Computed values

Y3CBi (space group Cmcm), (010) surface
functional: r2SCAN
surface energy per unit area: 0.86 J/m^2

tetragonal magnesium gallium chromium oxide (MgGaCrO4) (space group P4_122, tetragonal)
functional: Boltzmann equation in r2SCAN+U
κC/(κP + κC) at room temperature (r2SCAN+U phonon BTE): 1.12 %
average frequency-normalised phonon broadening at room temperature from r2SCAN+U Boltzmann transport calculations: 0.50 %

orthorhombic intermetallic Ag3Cd2 (space group Fdd2, orthorhombic)
functional: r2SCAN
heat of formation: -0.05 eV per atom

CuMnVO4 (space group Cmcm)
functional: Boltzmann equation in the hybrid HSE06
average phonon linewidth-to-frequency ratio at room temperature from the Boltzmann transport equation with HSE06: 19.14 %

rhombohedral lithium manganese chloride (LiMnCl3) (space group R-3, rhombohedral)
functional: r2SCAN+U+rVV10
theoretical density: 2.76 g cm⁻³
formation energy ΔEcp relative to the most competing phases: 9 meV/atom

triclinic Cu2InGaSeS3 (space group P1, triclinic)
functional: strained cells' stresses (r2SCAN)
longitudinal elastic stiffness given to AMSET: 119 GPa

Sc3SbTe3 (space group Pm-3m), temperature: 300
functional: Boltzmann equation in r2SCAN+rVV10
remark: without scattering by electrons; metallic, and in good metals electrons carry most of the heat; the lattice part leaves out scattering by electrons, so may be too high
average κ_lat (r2SCAN+vdW, 300 K): 8 W/(m K)
κ_lat along the lowest-conductivity axis (T = 300 K, BTE, r²SCAN): 8.00 W/(m K)
ratio of maximum to minimum directional lattice thermal conductivity at room temperature from the Boltzmann transport equation with the r2SCAN functional: 1.00

alpha-Bi2Te3
functional: rev-vdW-DF2
computed direct gap Eg^dir: 0.28 eV
experiment: smallest direct gap 0.18 eV